Computed values

We ran PET-OMat-S (machine-learned potential) on MnFeNi2 in Pmmm and found that its E_f is -0.03 eV per atom.
When InGa2Al3N6 in Cm is calculated with PET-OMat-S (machine-learned potential), the E_f is -0.85 eV per atom.